First-principles data

PET-OMat-S (machine-learned potential) predicts that the (1 1 0) surface plane of CrFeSb<sub>4</sub> (P2/m) (film 5.5 angstroms in thickness) has a surface energy γ of 0.43 J/m2.

rVV10 gives a neutral Ni monovacancy in NbIrNi<sub>4</sub> (F-43m) (24 atoms per supercell) a DOS within ~0.4 eV of E<sub>F</sub> of 1.188 states/eV per atom, a spin polarization near the Fermi level of -6.98 % and a largest local magnetic moment (spin contribution) of 0.174 μB.

DFT-PBEsol predicts that the (1 1 0) surface plane of Y<sub>3</sub>ScAg<sub>2</sub> (P4/mmm) (film 10.0 angstroms in thickness) has a DOS within ~0.2 eV of E<sub>F</sub> of 1.151 states/eV per atom.

DFT-r2SCAN predicts that the (10-10) surface plane of Mg<sub>2</sub>Tl (P-62m) (film 14.1 angstroms in thickness) has a surface energy γ of 0.63 J/m2.

DFT-HSE06 predicts that Ba<sub>2</sub>Sr<sub>2</sub>SnS<sub>5</sub> (Cm) has a strong-absorption edge at α = 10 × 10⁴ cm⁻¹ of 2.208 eV, a 589 nm refractive index of 3.103, a 193 nm refractive index of 2.087 and an absorption index k at 193 nm of 1.190.

TM predicts that Ca<sub>2</sub>MgIn<sub>6</sub> (P-3m1) (remark: doubtful: it includes the strain energy of another functional's geometry) has a ΔE<sub>f</sub> of -0.29 eV atom⁻¹.

DFT-r2SCAN predicts that BaGeP<sub>2</sub> (I-42d) has a computed largest eigenvalue gap in the neighborhood of the Fermi level of 0.815 eV and a computed gap between the highest occupied and lowest unoccupied levels of 0.815 eV.

DFT-HSE06 predicts that the (11-20) surface plane of BaLaAl<sub>2</sub>Ge<sub>2</sub> (P-3m1) (film 8.6 angstroms in thickness) has a DOS within ~0.2 eV of E<sub>F</sub> of 0.351 states/eV per atom.

DFT-PBEsol predicts that Hf2CrN3 (Immm) has a DOS within ~0.4 eV of E<sub>F</sub> of 0.338 states/eV per atom, a spin polarization near the Fermi level of -16.28 % and a largest local magnetic moment (spin contribution) of 2.152 μB.

As measured, ZnSiAs2 (I-42d) has a band gap of 1.7 eV (chalcopyrite, 300 K, direct). GW (G0W0@HSE06) gives chalcopyrite zinc silicon arsenide a computed largest eigenvalue gap in the neighborhood of the Fermi level of 1.605 eV and a computed gap between the highest occupied and lowest unoccupied levels of 1.605 eV.

DFT-r2SCAN gives a neutral Yb vacancy in LiYbW2O8 (P2/c) (48-atom cell) a DOS within ~0.4 eV of E<sub>F</sub> of 0.061 states/eV per atom.

r2SCAN+D3(BJ)-ATM gives the (0001) surface plane of TaRu<sub>3</sub> (P6<sub>3</sub>/mmc) (film 6.5 angstroms in thickness) a DOS within ~0.2 eV of E<sub>F</sub> of 1.097 states/eV per atom.